[LAK on r2SCAN geometries] amorphous InGaZnO4 of low density (5.24 g/cm³), O atom (neighbours Zn at 1.90 Å (which has 4 O), In at 2.03 Å (5 O), In at 2.12 Å (3 O); 3.9 Å from the defect) at an O vacancy holding one H (charge 0; as H on metal; the missing O was bonded to 2 Ga and 1 Zn; nearest metals Ga at 1.8 Å, Ga at 1.8 Å, In at 3.0 Å, Zn at 3.1 Å and Zn at 4.0 Å) (remark: not checked against measurements; a learned potential made the glass; this form is never the stable one in HSE06): isotropic ¹⁷O hyperfine constant a_iso = -57.1 MHz, ¹⁷O hyperfine principal value (smallest in magnitude) = -46.5 MHz, principal ¹⁷O HFCC (middle in magnitude) = -47.0 MHz, oxygen-17 principal hyperfine parameter A of largest magnitude = -77.7 MHz
[r²SCAN] amorphous gallium-zinc oxide (5:1 Ga:Zn), O atom (neighbours Ga at 1.84 Å (which has 4 O), Ga at 1.85 Å (4 O), Ga at 1.92 Å (5 O); 2.44 Å from the defect) at interstitial H (charge 0; as unbonded H; nearest metals Zn at 2.4 Å, Ga at 2.6 Å, Ga at 2.7 Å, Ga at 2.7 Å and Ga at 2.8 Å) (remark: a learned potential made the glass; this form is never the stable one in HSE06): isotropic ¹⁷O hyperfine constant a_iso = -30.0 MHz, ¹⁷O hyperfine principal value (smallest in magnitude) = -23.7 MHz, principal ¹⁷O HFCC (middle in magnitude) = -23.9 MHz, oxygen-17 principal hyperfine parameter A of largest magnitude = -42.3 MHz
[LAK on r2SCAN geometries] In-Ga-Zn oxide (amorphous, 1:3:6 metal atomic ratio), O atom (neighbours Ga at 1.90 Å (which has 3 O), Zn at 1.97 Å (4 O), Zn at 2.09 Å (5 O), Zn at 2.20 Å (4 O); 2.43 Å from the defect) at an O vacancy with one H 2.3 Å away (charge 0; as H on metal; the missing O was bonded to 1 Ga and 2 Zn; the metals nearest to the vacant site are Ga at 1.7 Å, Zn at 1.8 Å, Zn at 2.2 Å, Zn at 2.6 Å and Ga at 3.2 Å) (remark: not checked against measurements; a learned potential made the glass; this form is never the stable one in HSE06): isotropic ¹⁷O hyperfine constant a_iso = -7.8 MHz, ¹⁷O hyperfine principal value (smallest in magnitude) = -0.8 MHz, principal ¹⁷O HFCC (middle in magnitude) = -1.6 MHz, oxygen-17 principal hyperfine parameter A of largest magnitude = -20.9 MHz
[LAK on r2SCAN geometries] amorphous In-Ga-Zn oxide (In:Ga:Zn = 1:2:1), O atom (neighbours Ga at 1.84 Å (which has 3 O), Ga at 1.86 Å (4 O), Zn at 2.05 Å (5 O); 2.75 Å from the defect) at an O vacancy holding one H (charge 0; as H on metal; the missing O was bonded to 2 Ga and 1 Zn; nearest metals Ga at 1.7 Å, Ga at 1.9 Å, Zn at 2.6 Å, Ga at 3.0 Å and Ga at 3.2 Å) (remark: not checked against measurements; a learned potential made the glass; it may ionize in a larger cell; this form is never the stable one in HSE06): isotropic ¹⁷O hyperfine constant a_iso = -41.8 MHz, ¹⁷O hyperfine principal value (smallest in magnitude) = -31.2 MHz, principal ¹⁷O HFCC (middle in magnitude) = -31.7 MHz, oxygen-17 principal hyperfine parameter A of largest magnitude = -62.5 MHz
[HSE06 on r2SCAN geometries] amorphous In-Ga-Zn oxide (In:Ga:Zn = 3:1:2), O atom (neighbours Ga at 1.85 Å (which has 3 O), Zn at 1.99 Å (4 O), In at 2.22 Å (6 O); 2.9 Å from the defect) at an O vacancy with one H 3.6 Å away (charge 0; as H on metal; the missing O was bonded to 3 In and 1 Ga; the metals nearest to the vacant site are Zn at 1.7 Å, Ga at 1.8 Å, In at 2.5 Å, Zn at 2.9 Å and Zn at 3.5 Å) (remark: not checked against measurements; a learned potential made the glass; this form is never the stable one in HSE06): isotropic ¹⁷O hyperfine constant a_iso = -52.4 MHz, ¹⁷O hyperfine principal value (smallest in magnitude) = -41.3 MHz, principal ¹⁷O HFCC (middle in magnitude) = -41.9 MHz, oxygen-17 principal hyperfine parameter A of largest magnitude = -74.1 MHz
[r²SCAN] amorphous gallium-zinc oxide (2:1 Ga:Zn), O atom (neighbours Ga at 1.86 Å (which has 4 O), Ga at 1.98 Å (5 O), Ga at 2.00 Å (4 O), Ga at 2.14 Å (4 O); 3.1 Å from the defect) at an O vacancy (charge +1; the missing O was bonded to 2 Ga and 1 Zn; nearest metals Ga at 1.7 Å, Zn at 2.3 Å, Ga at 3.1 Å, Ga at 3.3 Å and Ga at 3.4 Å) (remark: not checked against measurements; a learned potential made the glass; it may ionize in a larger cell; this form is never the stable one in HSE06): isotropic ¹⁷O hyperfine constant a_iso = -69.7 MHz, ¹⁷O hyperfine principal value (smallest in magnitude) = -61.2 MHz, principal ¹⁷O HFCC (middle in magnitude) = -61.4 MHz, oxygen-17 principal hyperfine parameter A of largest magnitude = -86.5 MHz
[LAK on r2SCAN geometries] In-Ga-Zn oxide (amorphous, 1:1:2 metal atomic ratio), O atom (neighbours Zn at 1.98 Å (which has 4 O), Zn at 2.01 Å (2 O), In at 2.19 Å (6 O), In at 2.26 Å (5 O); 2.77 Å from the defect) at an O vacancy with one H 2.1 Å away (charge 0; as H on metal; the missing O was bonded to 1 In, 1 Ga and 2 Zn; the metals nearest to the vacant site are Zn at 1.6 Å, Zn at 1.9 Å, In at 2.2 Å, Ga at 3.0 Å and Ga at 3.5 Å) (remark: not checked against measurements; a learned potential made the glass; it may ionize in a larger cell; this form is never the stable one in HSE06): isotropic ¹⁷O hyperfine constant a_iso = -28.2 MHz, ¹⁷O hyperfine principal value (smallest in magnitude) = -21.3 MHz, principal ¹⁷O HFCC (middle in magnitude) = -21.6 MHz, oxygen-17 principal hyperfine parameter A of largest magnitude = -41.8 MHz
[HSE06 on r2SCAN geometries] amorphous indium-gallium oxide (1:5 In:Ga), O atom (neighbours Ga at 1.89 Å (which has 3 O), Ga at 1.90 Å (5 O), Ga at 1.93 Å (5 O); 2.57 Å from the defect) at an O vacancy with one H 2.1 Å away (charge 0; as H on metal; the missing O was bonded to 3 Ga; the metals nearest to the vacant site are Ga at 1.7 Å, Ga at 2.2 Å, Ga at 2.4 Å, Ga at 3.2 Å and Ga at 3.4 Å) (remark: not checked against measurements; a learned potential made the glass; this form is never the stable one in HSE06): isotropic ¹⁷O hyperfine constant a_iso = -64.6 MHz, ¹⁷O hyperfine principal value (smallest in magnitude) = -50.9 MHz, principal ¹⁷O HFCC (middle in magnitude) = -51.5 MHz, oxygen-17 principal hyperfine parameter A of largest magnitude = -91.4 MHz
[r²SCAN] In-Ga-Zn oxide (amorphous, 4:2:3 metal atomic ratio), O atom (neighbours Ga at 1.84 Å (which has 4 O), Zn at 1.97 Å (4 O), In at 2.19 Å (5 O); 3.22 Å from the defect) at an O vacancy holding one H (charge 0; as H on metal; the missing O was bonded to 2 In and 2 Zn; nearest metals In at 1.9 Å, Zn at 2.2 Å, In at 2.3 Å, Zn at 2.3 Å and In at 3.3 Å) (remark: not checked against measurements; a learned potential made the glass; this form is never the stable one in HSE06): isotropic ¹⁷O hyperfine constant a_iso = -83.0 MHz, ¹⁷O hyperfine principal value (smallest in magnitude) = -68.0 MHz, principal ¹⁷O HFCC (middle in magnitude) = -69.0 MHz, oxygen-17 principal hyperfine parameter A of largest magnitude = -111 MHz
[r²SCAN] amorphous Ga-Zn oxide (Ga:Zn = 1:2), O atom (neighbours Zn at 1.88 Å (which has 2 O), Zn at 1.99 Å (4 O), Zn at 2.10 Å (5 O), Zn at 2.13 Å (4 O); 2.88 Å from the defect) at an O vacancy holding one H (charge 0; as H on metal; the missing O was bonded to 2 Ga and 1 Zn; nearest metals Zn at 1.6 Å, Ga at 1.9 Å, Ga at 2.1 Å, Zn at 3.1 Å and Zn at 3.5 Å) (remark: not checked against measurements; a learned potential made the glass; this form is never the stable one in HSE06): isotropic ¹⁷O hyperfine constant a_iso = -24.3 MHz, ¹⁷O hyperfine principal value (smallest in magnitude) = -12.8 MHz, principal ¹⁷O HFCC (middle in magnitude) = -13.0 MHz, oxygen-17 principal hyperfine parameter A of largest magnitude = -47.0 MHz
[HSE06 on r2SCAN geometries] a-Ga2O3, O atom (neighbours Ga at 1.79 Å (which has 4 O), Ga at 1.87 Å (5 O), Ga at 2.02 Å (4 O); 2.72 Å from the defect) at an O vacancy holding one H (charge 0; as H on metal; the missing O was bonded to 3 Ga; nearest metals Ga at 1.5 Å, Ga at 1.7 Å, Ga at 2.7 Å, Ga at 2.8 Å and Ga at 3.4 Å) (remark: not checked against measurements; a learned potential made the glass; this form is never the stable one in HSE06): isotropic ¹⁷O hyperfine constant a_iso = -49.6 MHz, ¹⁷O hyperfine principal value (smallest in magnitude) = -40.2 MHz, principal ¹⁷O HFCC (middle in magnitude) = -40.3 MHz, oxygen-17 principal hyperfine parameter A of largest magnitude = -68.3 MHz
[LAK on r2SCAN geometries] amorphous In-Ga-Zn oxide (In:Ga:Zn = 1:4:1), O atom (neighbours Ga at 1.89 Å (which has 4 O), Ga at 2.00 Å (5 O), Ga at 2.01 Å (4 O), In at 2.43 Å (6 O); 2.69 Å from the defect) at an O vacancy holding one H (charge 0; as H on metal; the missing O was bonded to 2 Ga; nearest metals Ga at 1.7 Å, Ga at 2.1 Å, Ga at 2.7 Å, Zn at 2.8 Å and Zn at 3.1 Å) (remark: not checked against measurements; a learned potential made the glass; it may ionize in a larger cell; this form is never the stable one in HSE06): isotropic ¹⁷O hyperfine constant a_iso = -81.8 MHz, ¹⁷O hyperfine principal value (smallest in magnitude) = -74.1 MHz, principal ¹⁷O HFCC (middle in magnitude) = -74.3 MHz, oxygen-17 principal hyperfine parameter A of largest magnitude = -97.1 MHz